Simulation summary

AgIn3P2Se2 (P-4m2), Mg_In center, 2f (0.5, 0.5, 0.26), growth limit minimizing the defect's ΔH_f | r²SCAN+rVV10 with HSE06 band edges | defect formation energy at the valence band maximum (q = 0) 1.55 eV | defect formation energy at the valence band maximum (q = -1) 1.61 eV
rutile GeO2 (P42/mnm), (210) surface, ending in O over O, Ge and O, from the bulk band edges | HSE06 hybrid DFT | ionization potential 9.70 eV
cubic yttrium sesquioxide (Ia-3), Ba_Y center, site at 0 0 0, multiplicity 8, Wyckoff letter a | HSE06 hybrid DFT (remark: further charges may be stable) | (+1/0) level relative to the valence band maximum 0.18 eV | (+1/0) level's depth below the conduction band minimum 5.48 eV | (0/-1) level relative to the valence band maximum 0.78 eV | (0/-1) level's depth below the conduction band minimum 4.87 eV
La3Ir2 (R-3), diffusion of interstitial La, path: the easiest | r²SCAN on a learned potential's paths | barrier height for migration 0.63 eV
FeGa3 (iron trigallide) (P42/mnm), (1 1 1) surface, top layer 2 Ga, then Fe, from the bulk band edges | HSE06 hybrid DFT | electron affinity 3.77 eV
C10H8N6Se2Zn (Cmce), (0 0 1) surface, top layer Se, then 2 H, C2N2 (out of C2N3), C, C4H4, C2N3, 2 H and Zn, from the bulk band edges | HSE06 hybrid DFT | ionization potential 6.76 eV
ZrCuGe (Pnma), (2 1 0) surface, top layer Ge, then Zr | r2SCAN meta-GGA | half the trace of the surface stress tensor (tensile positive) 2.3 N/m
ordered Mg0.75Zn0.25Te (P-43m), V_Zn center | r²SCAN+rVV10 with HSE06 band edges | emission linewidth at room temperature for electron capture by the -1 charge state 0.36 eV